First-principles data

## α-quartz SiO2(0001), 9.7 geminal silanols/nm², after OH → Cl exchange of 9.7 per nm², one impact of a neutral 50 eV Ar atom, at normal incidence onto a 0 K slab, aimed 0.1 Å from the highest Si, flight line 1.31 Å from Cl (height 1.5 Å above the top) and 0.10 Å from Si (at the top)
r2SCAN molecular dynamics results
remark: one trajectory, not a mean
kinetic energy of the atoms that stay (at the run's end, after 538 fs): 5.94 eV
gain in potential energy (at the run's end, after 538 fs): 15.09 eV
energy carried off by the damping that stands for the surrounding solid (at the run's end, after 538 fs): 23.05 eV